HISS run on ScMoO4F [C2/m] (remark: doubtful) finished: conduction-band effective mass = 1.54 m_0
rVV10 run on C2N2H5Cl [Cmc21], two-dimensional structure, 2 layers finished: conduction-band effective mass = 5.15 m_0
MS1 run on scheelite lutetium niobate finished: conduction-band effective mass = 2.11 m_0
r2SCAN+D3(BJ) run on InGaSTe [P-3m1] (remark: doubtful: the gap is so narrow that the bands may be inverted) finished: conduction-band effective mass = 0.13 m_0
DFT (LDA) run on Bi6Se4S2Te3 [Cm] finished: conduction-band effective mass = 0.14 m_0
GAM run on PtOF2 [Pca21] finished: conduction-band effective mass = 2.01 m_0
r2SCAN+D3(BJ) run on InAl2Se3 [C2/m] (remark: doubtful) finished: conduction-band effective mass = 0.32 m_0
mBEEF run on KLi2SbSe4 [I-42m] finished: conduction-band effective mass = 0.65 m_0
DFT-PBEsol run on Hg2AlGa3Se4Te4 [C2] finished: conduction-band effective mass = 0.12 m_0
r2SCAN+D3(BJ) run on AlB3N2P2 [Cm] finished: conduction-band effective mass = 0.77 m_0
HISS run on TiP2O6F2 [P-3m1], sheet, 3 layers finished: conduction-band effective mass = 1.04 m_0
HSE06+D3 run on MgS2C2O6F6 [R-3], two-dimensional structure, 2 layers finished: conduction-band effective mass = 0.94 m_0
DFT-PBEsol run on Y4Zn2SnSiN8 [Cm] finished: conduction-band effective mass = 0.25 m_0
rMS-RPBEl run on Sr6TeSe2I6 [C2/m] (remark: doubtful) finished: conduction-band effective mass = 0.77 m_0
DFT (LDA) run on Mg3SSe2 [Cc] finished: conduction-band effective mass = 0.19 m_0
GLLB-SC run on Janus SnSSe [P3m1], two-dimensional structure, 1 layer finished: conduction-band effective mass = 0.36 m_0
DFT-HSE06 run on AgVF6 [C2/m] (remark: doubtful) finished: conduction-band effective mass = 3.61 m_0
rVV10 run on In2Ga4Te5Se [Cm] finished: conduction-band effective mass = 0.09 m_0
r2SCAN+D3(BJ) run on tin disulfide (SnS2) [R-3m], two-dimensional structure, 3 layers finished: conduction-band effective mass = 0.41 m_0
DFT-r2SCAN run on RbKCdSi [Amm2] finished: conduction-band effective mass = 0.55 m_0
HLE16 run on Al4Se5S [Cm] finished: conduction-band effective mass = 0.35 m_0
BEEF-vdW run on BeAg2SnTe3S [P1] finished: conduction-band effective mass = 0.09 m_0
HSE06+D3(BJ) run on MnS2O6F2 [P-3], sheet, 2 layers finished: conduction-band effective mass = 0.60 m_0
DFT (LDA) run on PbCd3Se4 [I-42m] finished: conduction-band effective mass = 0.60 m_0
TASK run on Ba2HfS2Se2 [I4/mmm] (remark: doubtful) finished: conduction-band effective mass = 0.30 m_0
DFT-PBEsol run on zinc tungstate (ZnWO4) [P2/c] finished: conduction-band effective mass = 1.37 m_0
DFT (LDA) run on ZnSiSb2 [I-42d] finished: conduction-band effective mass = 0.03 m_0
LAK run on MgCdHg4S6 [Cm] finished: conduction-band effective mass = 0.13 m_0
LDA+U run on BaSrLa2CoTe2O12 [R3] finished: conduction-band effective mass = 0.62 m_0
MS1 run on Rb2KCu3As2 [R-3m] finished: conduction-band effective mass = 0.49 m_0
DFT-r2SCAN run on K2TeIBr3 [Fmm2] finished: conduction-band effective mass = 0.55 m_0
DFT-PBEsol run on GaAl4P4As [Cm] (remark: doubtful) finished: conduction-band effective mass = 0.32 m_0